Calculated properties

Task: estimate the transition-state theory with Eckart tunneling on ωB97M-V//ωB97X-D3(BJ) result for the gas-phase ligand-exchange reaction Ti(CH3)Cl3 + AlCl3 → TiCl4 + Al(CH3)Cl2 (remark: not checked against measurements; overstated, as the saddle lies below the reactants).
Answer: log10(k∞/k_coll) at 100 °C -5.7, log10(k∞/k_coll) at 200 °C -5.7, log10(k∞/k_coll) at 300 °C -5.7 and log10(k∞/k_coll) at 400 °C -5.7

Task: estimate the RPBE result for an As–P defect pair (As_Ge–P_Ge) in α-Ge (at the measured lattice, charge 0, C3v symmetry, local vibrational mode: the only one, 2-fold degenerate).
Answer: harmonic vibrational frequency (64-site supercell, single k-point) 386 cm^-1

Q: What does r²SCAN+rVV10 give for a neutral P atom on N's site in AlN(10-10) clean surface (1.23 nm² supercell)?
A: The average bond length between P in the outermost atomic layer and its host neighbors is 2.31 Å, the d_mean of the P–host bonds, P in the 2nd atomic layer is 2.27 Å, the mean P–host bond length with P two atomic layers below the topmost layer is 2.37 Å, the mean host–P bond length, layer 4 is 2.20 Å and the average bond length between a P atom in the sixth atomic layer and its host neighbors is 2.19 Å.

Q: What does r²SCAN give for an O atom (bonded to 2 In and 2 Zn; 3.06 Å from the defect) at an O vacancy with one H 2.7 Å away (charge -1; as H on metal; the missing O was bonded to 1 In, 1 Ga and 1 Zn; the metals nearest to the vacant site are In at 1.3 Å, Ga at 1.6 Å, Zn at 2.7 Å, In at 3.1 Å and Ga at 3.4 Å) in amorphous InGaZnO4 generated with a cooling rate of 270 K/ps (remark: such values missed their lab check; a learned potential made the glass; metals trap two of the electrons, and in HSE06 such forms are almost never as stable as charge +1; the sign means little, as η is near 1)?
A: The ¹⁷O QCC (C_Q) is 1.96 MHz and the EFG tensor asymmetry is 0.93.

Task: estimate the r²SCAN result for chlorine-doped In2O3 (Ia-3) containing 4.8×10²⁰ cm⁻³ of substitutional Cl_O (1.04% of that sublattice) (periodic neutral impurities, r2SCAN lattice of the undoped host) (remark: not checked against measurements).
Answer: mean normal strain (εxx + εyy + εzz)/3 on freeing the cell 0.274 %, Δa/a per unit doping concentration 5.75 Å^3 and computed shift in band-gap energy when only the dopants' lattice strain is included -0.047 eV

Task: estimate the r²SCAN+rVV10 result for the reaction O-H* + SiH2Cl2 → O-SiH2Cl* + HCl (first ligand exchange) on α-Al2O3(0001) bearing 5.1 terminal OH and 5.1 bridging OH per nm² (hydroxylated) (cell area 1.37 nm²).
Answer: ΔZPE of adsorption prior to reaction 0.07 eV and vibrational zero-point energy of the separated products relative to the separated reactants -0.08 eV

Task: estimate the PBEsol on rescaled r²SCAN geometries result for the bound vacancy–boron pair in Nb (Im-3m) (vacancies in thermal equilibrium, B2H6 and H2 partial pressures of 1 bar each, neglecting compound formation) (remark: not checked against measurements; beyond the dilute limit, so only a formal value).
Answer: base-10 logarithm of the solid solubility of boron at 400 °C in atoms per matrix atom -1.7 and base-10 logarithm of the solid solubility of boron at 800 °C in atoms per matrix atom 1.9

Q: What does DD-RSH-CAM give for K at the Al position (K_Al) in ordered AlSb0.5As0.5 (P-4m2) (ordered alloy) (remark: spin-orbit coupling matters here, and is left out; a charge may not be stable)?
A: The trap level Et − Ev (+1/0) is 0.40 eV, the trap depth Ec − Et (+1/0) is 1.02 eV, the trap level Et − Ev (0/−1) is 0.62 eV and the trap depth Ec − Et (0/−1) is 0.81 eV.

Q: What does PBEsol on r²SCAN geometries give for K on Si's site in Ni2Si (Pnma) (rich limits set by the pure elements or spontaneous vacancies, ignoring other compounds) (remark: not checked against measurements)?
A: The K impurity formation energy in the Ni-rich limit, referenced to bulk K is 4.36 eV and the K impurity formation energy in the Si-rich limit, referenced to bulk K is 6.23 eV.

Task: estimate the r²SCAN on HSE06 geometries result for a Li–H defect pair (Li_Ga–H_i) in wurtzite GaN (charge +1, spin 1, about Cs symmetry, nucleus: Li with 4 N at 1.91 to 2.25 Å, 1 H at 2.01 Å and 3 Ga at 2.55 to 2.59 Å, part of the defect, 2.05 Å from the atom with the most spin).
Answer: a_iso(⁷Li) -3.06 MHz, anisotropic ⁷Li hyperfine constant b (A∥ = a + 2b) 1.73 MHz, ⁷Li quadrupolar coupling constant CQ 0.22 MHz and Voronoi spin population of the atom 0.052 electrons

Task: estimate the binary-encounter-Bethe (BEB) theory on G0W0 levels//ωB97X-D3(BJ) result for gaseous AsO(OH)2 (name: dihydroxooxoarsenic) (remark: not checked against measurements).
Answer: total electron-impact ionization cross section at 12 eV 0.108 Å², total electron-impact ionization cross section at 15 eV 0.784 Å², total electron-impact ionization cross section at 20 eV 2.49 Å², total electron-impact ionization cross section at 30 eV 5.19 Å², total electron-impact ionization cross section at 50 eV 7.79 Å² and total electron-impact ionization cross section at 70 eV 8.61 Å²

Task: estimate the result of a mean-field microkinetic model on rev-vdW-DF2 (worse than guessing on published processes) for thermal ALD, Ni(iPr-dad)2 → HCOOH, Ni on Ni(111) (doses: 10 Pa for 2 s then 100 Pa for 10 s, with 5 s purges, iPr-dad: 1,4-diisopropyl-1,4-diazabutadiene) (remark: this model missed its lab check; may miss an oxide, with no Hubbard U; the model has no sink for the precursor's carbon, so any that stays limits growth; no sign that the precursor is stable; the precursor may go on decomposing, so the real window may end far lower; the film may be impure).
Answer: maximum ALD window temperature in a 50–400 °C scan 400 °C

Task: estimate the r²SCAN result for a Si–H defect pair (Si_As–H_i) in cubic BAs (charge 0, Cs symmetry, local vibrational mode: the 2nd highest of 9).
Answer: kinetic energy distribution (KED) fraction for the H atom in the defect 0.70, kinetic energy fraction of the mode localized on a B neighbor at 1.22 Å from the defect H 0.23, kinetic energy distribution (KED) fraction for the Si atom in the defect 0.06 and angle between ⟨100⟩ and the displacement of the defect H atom 24 °

Task: estimate the r²SCAN result for an O atom (bonded to 1 In and 3 Ga; 3.80 Å from the defect) at an O vacancy holding two H (charge 0; as two H on metals; the missing O was bonded to 2 Ga; nearest metals Ga at 1.7 Å, Ga at 1.9 Å, Ga at 2.6 Å, In at 3.4 Å and In at 3.5 Å) in indium gallium oxide (amorphous, 1 In per 2 Ga) (remark: such values missed their lab check; a learned potential made the glass; includes a lasting rearrangement of the glass).
Answer: ¹⁷O QCC (C_Q) -1.85 MHz and EFG tensor asymmetry 0.30

Q: What does r²SCAN give for a Ga atom (bonded to 5 O; to 4 O without the defect; 3.67 Å from the defect) at an O vacancy holding one H (charge +1; as H on metal; the missing O was bonded to 1 In and 2 Ga; nearest metals Ga at 1.8 Å, In at 2.3 Å, Ga at 3.0 Å, Ga at 3.6 Å and Ga at 3.7 Å) in indium gallium oxide (amorphous, 1 In per 5 Ga) (remark: such values missed their lab check; a learned potential made the glass; includes a lasting rearrangement of the glass)?
A: The ⁷¹Ga quadrupolar coupling constant C_Q is -13.6 MHz and the EFG tensor asymmetry is 0.76.

Task: estimate the HSE06 on r²SCAN geometries result for an In atom (bonded to 6 O at 2.11 to 2.26 Å) in amorphous In-Ga oxide (In:Ga = 2:1) (defect-free, quenched sample 3) (remark: such values missed their lab check, which had only other elements; a learned potential made the glass).
Answer: ¹¹⁵In C_Q 155 MHz